Computed values

Calculations on the first intermediate in the aqueous cleavage of the Si-Ge bond of SiH(GeH3)2-GeH3 (a cluster model of SiGe) by OH⁻ with N(CH3)4⁺ (3 further explicit waters, etchant at 1 mol/L, its parts already together, associative path; at this point: adduct) with ωB97M-V/SMD//B3LYP-D4 yield a Si-Ge Wiberg bond order (bond to the leaving group) of 0.96, an intrinsic atomic orbital charge on the central Si of 0.60 e, an intrinsic atomic orbital charge on the leaving Ge of 0.18 e and a Si-O Wiberg bond order (new bond) of 0.53.
With ωB97M-V/SMD//B3LYP-D4, we obtain for the second transition state in the aqueous oxidation of the Si-Ge bond of SiH3-GeH3 (a cluster model of SiGe) by H2O2 with F⁻ (3 further explicit waters, etchant at 1 mol/L, its parts already together, multistep oxidation; at this point: Ge-O forms, Si-Ge breaks, O-O breaks and H transfer) a Si-Ge Wiberg bond order (bond to the leaving group) of 0.71, an intrinsic atomic orbital charge on the central Si of 0.68 e and an intrinsic atomic orbital charge on the leaving Ge of 0.15 e.
Calculations on the first transition state in the aqueous cleavage of the Si-Ge bond of Si(OH)-Ge at a corner of a ten-atom cage cut from silicon and capped with H, as on a (111) face, with Si elsewhere (a cluster model of SiGe) by OH⁻ (3 further explicit waters, etchant at 1 mol/L, direct path with no adduct; at this point: Si-O forms, Si-Ge breaks and H transfer) with ωB97M-V/SMD//B3LYP-D4 yield a Si-Ge Wiberg bond order (bond to the leaving group) of 0.86, an intrinsic atomic orbital charge on the central Si of 0.67 e, an intrinsic atomic orbital charge on the leaving Ge of -0.01 e and a Si-O Wiberg bond order (forming bond) of 0.15.
With ωB97M-V/SMD//B3LYP-D4, we obtain for the transition state in the aqueous oxidation of the Si-Ge bond of SiH2(GeH3)-GeH3 (a cluster model of SiGe) by Cl2 (3 further explicit waters, etchant at 1 mol/L, one-step oxidation; at this point: Si-Cl forms, Ge-Cl forms, Si-Ge breaks and Cl-Cl breaks) a Si-Ge Wiberg bond order (bond to the leaving group) of 0.71, an intrinsic atomic orbital charge on the central Si of 0.30 e, an intrinsic atomic orbital charge on the leaving Ge of 0.34 e and a Si-Cl Wiberg bond order (forming bond) of 0.27.
With ωB97M-V/SMD//B3LYP-D4, we obtain for the first transition structure for solution-phase (water) oxidation of the Si–Ge linkage of Si(OH)F₂–GeH₃, a cluster model of SiGe, by H₂O₂ (3 further explicit waters, etchant at 1 mol/L, multistep oxidation; at this point: Si-O forms and H transfer) a Si-Ge Wiberg bond order (bond to the leaving group) of 0.86, an intrinsic atomic orbital charge on the central Si of 1.62 e, an intrinsic atomic orbital charge on the leaving Ge of 0.13 e and a Si-O Wiberg bond order (forming bond) of 0.41.
With ωB97M-V/SMD//B3LYP-D4, we obtain for the Si-Ge bond oxidation intermediate of Si(OH)₂F-GeH₃ (cluster model of SiGe) with H₂O₂ in aqueous solution (3 further explicit waters, etchant at 1 mol/L, multistep oxidation; at this point: adduct) a Si-Ge Wiberg bond order (bond to the leaving group) of 0.83, an intrinsic atomic orbital charge on the central Si of 1.59 e and an intrinsic atomic orbital charge on the leaving Ge of 0.11 e.
With ωB97M-V/SMD//B3LYP-D4, we obtain for the first intermediate in the aqueous cleavage of the Si-Ge bond of SiH₃-GeH₃ (a cluster model of SiGe) by HF₂⁻ with NH₄⁺ (3 further explicit waters, etchant at 1 mol/L, its parts already together, associative path; at this point: adduct) a Si-Ge Wiberg bond order (bond to the leaving group) of 0.77, an intrinsic atomic orbital charge on the central Si of 0.72 e, an intrinsic atomic orbital charge on the leaving Ge of 0.02 e and a Si-F Wiberg bond order (new bond) of 0.32.
Calculations on the first transition state in the aqueous oxidation of the Si-Ge bond of Si(GeH3)2(OH)-GeH3 (a cluster model of SiGe) by H2O2 with HF (3 further explicit waters, etchant at 1 mol/L, its parts already together, multistep oxidation; at this point: Si-O forms and 2 H transfers) with ωB97M-V/SMD//B3LYP-D4 yield a Si-Ge Wiberg bond order (bond to the leaving group) of 0.97, an intrinsic atomic orbital charge on the central Si of 0.57 e, an intrinsic atomic orbital charge on the leaving Ge of 0.24 e and a Si-O Wiberg bond order (forming bond) of 0.12.